Calculated properties

1. CaFeTeO6 (P312), neutral Ca interstitial, 27-atom cell: HLE17 net spin moment of the cell 4 μB, largest spin moment on one atom 1.483 μB
2. clausthalite (PbSe), Te-on-Pb substitution (Te_Pb), 1 in 16: HSE06 (remark: doubtful) net spin moment of the cell 0.250 μB, largest spin moment on one atom 0.130 μB
3. pyrite-type MgO2, Bi-on-Mg substitution (Bi_Mg), 1 in 16: PBEsol+SOC net spin moment of the cell 0.999 μB, largest spin moment on one atom 0.388 μB, largest orbital moment on one atom, in size 0.000 μB
4. In4GaAlN6 (R3), Pb substituting for In (site 2 of 2), 1 in 8: r2SCAN net spin moment of the cell 0.908 μB, largest spin moment on one atom 0.200 μB
5. tetragonal AlAgSiS4 (I-4), Pb-on-Al substitution (Pb_Al), 1 in 5: LDA net spin moment of the cell 0.920 μB, largest spin moment on one atom 0.151 μB
6. monoclinic FeMgLiO3 (C2), neutral Fe vacancy (V_Fe), 36-atom cell: r²SCAN+rVV10 net spin moment of the cell 2 μB, largest spin moment on one atom 3.943 μB
7. rhombohedral ordered GaSe0.5S0.5 (R3m), neutral Ga on the S site (Ga_S), 28-atom cell: r²SCAN+D3(BJ) net spin moment of the cell 0.999 μB, largest spin moment on one atom 0.158 μB
8. rhombohedral SrB2MnO6 (R-3), N-on-O substitution (N_O), 1 in 24: WC (remark: doubtful) net spin moment of the cell 11 μB, largest spin moment on one atom 2.744 μB
9. monoclinic FeCaSbO5 (C2/c), neutral Fe vacancy (V_Fe), 32-atom cell: Hartree-Fock net spin moment of the cell 4 μB, largest spin moment on one atom 4.430 μB
10. Sb2SeTe2, neutral Te on the Sb site (Te_Sb) (next to 2 Se and 4 Te) in a sheet, 20-atom cell: rVV10 (remark: doubtful) net spin moment of the cell 0.142 μB, largest spin moment on one atom 0.026 μB
11. Cd4HgSeTe4 (Cm), V substituting for Cd (site 4 of 4), 1 in 12: r²SCAN+D3(BJ)-ATM (remark: doubtful: the moment doesn't fit the electron count, so bands are partly filled on this k-mesh) net spin moment of the cell 2.83 μB, largest spin moment on one atom 2.568 μB
12. rhombohedral ordered ZnIn1.5Al0.5O4 (R-3m), Pb-on-In substitution (Pb_In), 1 in 6: LDA (remark: doubtful) net spin moment of the cell 0.116 μB, largest spin moment on one atom 0.053 μB
13. trigonal ordered Mg0.125Zn0.875S0.5Se0.5 (P3m1), neutral interstitial Li atom (Li_i), 48-atom cell: r2SCAN (remark: doubtful) net spin moment of the cell 0.000 μB, largest spin moment on one atom 0.000 μB
14. wolframite-type MoMgO4, Si-on-Mg substitution (Si_Mg), 1 in 4: r2SCAN net spin moment of the cell 2 μB
15. tetragonal AgBa8As5 (I-4), Ge-on-As substitution (Ge_As) (site 1 of 2), 10% Ge: MS1 net spin moment of the cell 1 μB
16. trigonal VCl3 (P-31m), neutral Cl vacancy (Vac_Cl), 24-atom cell: LDA net spin moment of the cell 13 μB, largest spin moment on one atom 2.123 μB
17. SrLaCoH6 (F-43m), neutral La interstitial, 36-atom cell: rev-vdW-DF2 (remark: doubtful) net spin moment of the cell 6.649 μB
18. NaTl3Br4 (Cmmm), Te substituting for Br (next to 2 Na and 4 Tl), 25% Te: LDA (remark: doubtful) net spin moment of the cell 0.333 μB, largest spin moment on one atom 0.133 μB
19. VSnSe4, S substituting for Se (next to 2 Sn and 1 V) in a sheet, 4.17% S: HSE06 net spin moment of the cell 6.044 μB
20. wolframite InTaO4 (P2/c), Zn substituting for In, 1 in 4: PBEsol net spin moment of the cell 1 μB, largest spin moment on one atom 0.102 μB
21. rhombohedral La2MgGeO6 (R-3), Cr-on-Ge substitution (Cr_Ge), 1 in 4: r2SCAN net spin moment of the cell 2 μB, largest spin moment on one atom 1.789 μB
22. monoclinic Na2HSI (P2_1/m), P-on-S substitution (P_S), 1 in 8: r²SCAN+D3(BJ)-ATM net spin moment of the cell 1 μB
23. rhombohedral RhScSr3O6 (R-3c), In-on-Sr substitution (In_Sr), 1 in 12: r2SCAN net spin moment of the cell 1 μB, largest spin moment on one atom 0.209 μB
24. trigonal ordered WSe0.75Te1.25 (P3m1), As-on-Te substitution (As_Te) (site 3 of 5), 1 in 15: SOGGA11 (remark: doubtful) net spin moment of the cell 0.179 μB, largest spin moment on one atom 0.030 μB